Computed values

Compound  Case  Theory  Remark  Vacuum level on the side the polarization points toward minus that on the opposite side [eV]
unsupported 8-cation-layer (011) slab cleaved from ferroelectric o-Hf<sub>0.5</sub>Zr<sub>0.5</sub>O<sub>2</sub> (Pca21)  polarization along c, Hf and Zr on alternating planes, (1×2) surface cell of 75 Å² with 3 extra F⁻ on the positive side and 3 F on O sites on the negative side  LDA on r2SCAN+rVV10 geometries  not checked against measurements; it may have no barrier to the lower form; only metastable  -0.03
a free-standing (111) film of 5 cation layers cut from rhombohedral (R3) HfO2  indexed on a 5.1 × 5.1 × 5.1 Å cell, with 2 × (O replaced by NH) on each face per 44 Å² cell, faces named by its polarization as cut  r2SCAN+rVV10  not checked against measurements; the film left that phase as it relaxed, and what it became depends on the search; sensitive to the arrangement of H  0.00